Computed values

| formula | case | method | remark | result |
|---|---|---|---|---|
| heavily F-doped α-Ga$_2$O$_3$ (R-3c), [F] = 6.5×10²⁰ cm⁻³ (1.04% of O sites) | periodic charge-neutral doping, pristine r2SCAN lattice constants, SOC not included | TASK on r2SCAN geometries | not checked against measurements | change in VBM energy due to doping, with the host atom cores as reference -0.019 eV; retained spectral weight at the valence band maximum (VBM) 97 %; proportion of the VBM wavefunction residing on F 0.0 %; doping-induced conduction band edge shift (aligned at the host cores) -0.063 eV; Bloch spectral weight of the CB edge 99 %; projection of the CBM state onto F 0.3 % |
| Pd_W substitutional defect in amorphous W$_4$N | averaged over the different sites | r2SCAN | a learned potential made the glass | Bader charge on the Pd atom -0.76 e; atomic volume of Pd from Bader analysis 16.8 Å3; Pd magnetic moment 0 μB; nearest-neighbor distance of Pd 2.47 angstrom |